Computed values

compound & symmetry & system & functional & remark & calculated band gap [eV] \\
\hline
SnPtS$_2$Se$_2$ & P2/m, #10 & two-dimensional (2D) nanosheet, 1 layer & PBE0@PBE & - & 2.7 \\
Pb$_2$P$_2$S$_7$ (001) & C2, #5 & 21.8 Å film & HSE06@PBE & - & 2.8 \\
SnPbSeTe & P4/nmm & (100) surface, 8.8 Å film & DFT-PBE & - & 0.6 \\
WO$_2$ (tungsten(IV) oxide) & P6$_3$/mmc, #194 & two-dimensional (2D) nanosheet, 1 layer & DFT-PBE & - & 1.4 \\
In$_2$Ga$_2$PAs$_2$Sb & Pm, #6 & - & hybrid DFT (HSE06) & doubtful: the step to a band edge, which was taken from another method's bands, may not hold here & 0.0 \\
CsI & - & (110) film, about 10 Å thick, with Rb for the outermost Cs & hybrid DFT (HSE06) & - & 3.9 \\
Ga$_3$AsSb$_2$ (11$\bar{2}$0) & P3m1, #156 & 6.4 Å film & DFT-PBE & - & 0.2 \\
Ga2SeS & - & sheet & DFT-PBE & - & 2.0 \\